DFT results

zinc-blende BN, Be$_\text{B}$–C$_\text{N}$ center, charge -1, spin 1/2, about C3v symmetry, nucleus: B with 1 C at 1.55 Å and 3 N at 1.57 to 1.59 Å, 1.55 Å from the atom with the most spin, mean of 3 alike by hybrid DFT (HSE06) → ¹¹B quadrupolar coupling constant C$_Q$ -1.53 MHz, η 0.18, site spin magnetisation (Voronoi-cell integration) 0.006 electrons, local s-channel spin population (PAW-sphere projection) -0.003 electrons, p-projected spin magnetization within the atom's PAW sphere -0.007 electrons
rock-salt MgO, B$_\text{Mg}$–B$_\text{Mg}$ center, charge +1, spin 1/2, about C2 symmetry, nucleus: B with 3 O at 1.43 to 1.49 Å, 1 B at 1.82 Å and 3 Mg at 2.43 to 2.44 Å, part of the defect and with the most spin, mean of 2 alike by r2SCAN on HSE06 geometries (remark: this charge is never the stable one) → ¹¹B quadrupolar coupling constant C$_Q$ -0.58 MHz, site spin magnetisation (Voronoi-cell integration) 0.295 electrons